Simulation summary

With GW (G0W0@r2SCAN), we obtain for PbHg$_{2}$F$_{6}$ (space group No. 71) a calculated bandgap of 4.2 eV.
Calculations on LaSbTe$_{3}$ (space group No. 129) with r2SCAN+rVV10 yield a calculated bandgap of 0.0 eV.
With HSE06 hybrid DFT, we obtain for Cs$_{2}$PbSn (space group No. 15) a calculated bandgap of 1.3 eV.
Calculations on Co$_{2}$IrSn (space group No. 166) with r2SCAN meta-GGA yield a calculated bandgap of 0.0 eV.
With r2SCAN meta-GGA, we obtain for SrSnNbN$_{3}$ (space group No. 54) a calculated bandgap of 0.5 eV.
With r2SCAN+U, we obtain for Ge3MoO6 (space group P-1) a calculated bandgap of 1.6 eV.
Calculations on SrInSbO5 (space group Fddd) (no spin) with r2SCAN meta-GGA yield a calculated bandgap of 2.3 eV.
Calculations on CuGaAs2Se2 (space group Cm, no. 8) with HSE06 hybrid DFT yield a calculated bandgap of 1.0 eV.